DFT results

Crystal	Case	Theory	Remark	Result
a shorted capacitor of tetragonal (P42/nmc) Hf0.5Zr0.5O2 (100) between Ir(110) electrodes	8 cation planes thick, ordered alloy, clamped to the polar phase's lattice, pseudocubic indices, fourfold axis in the plane along the polar phase's long axis, fcc Ir strained to fit the film, abrupt single-domain model	r²SCAN+rVV10	not checked against measurements	out-of-plane zero-field polarization of the structure in the film's middle (counted from cubic fluorite) 0.0 μC/cm²; electric displacement field in the film's middle 0.0 μC/cm²; out-of-plane strain in the film's middle (relative to the bulk at the same in-plane lattice) 0.2 %
a shorted capacitor of tetragonal (P4mm) PbZr0.5Ti0.5O3 (001) between Ir(001) electrodes	17 cation planes thick, ending in PbO, ordered alloy, fcc Ir strained to fit the film, abrupt single-domain model	r²SCAN+rVV10	not checked against measurements	out-of-plane zero-field polarization of the structure in the film's middle 85.9 μC/cm²; electric displacement field in the film's middle 86.1 μC/cm²; out-of-plane strain in the film's middle (relative to the bulk at the same in-plane lattice) 0.3 %; mean out-of-plane polar cation-anion offset in the bulk 0.42 Å
a shorted capacitor of tetragonal (P4mm) PbZr0.5Ti0.5O3 (001) between Pd(001) electrodes	16 cation planes thick, ending in (Zr,Ti)O2 below and PbO above, ordered alloy, fcc Pd strained to fit the film, single domain, polarized away from the top interface	r²SCAN+rVV10	not checked against measurements; an interface reacted	out-of-plane zero-field polarization of the structure in the film's middle 75.6 μC/cm²; electric displacement field in the film's middle 73.5 μC/cm²; out-of-plane strain in the film's middle (relative to the bulk at the same in-plane lattice) -0.8 %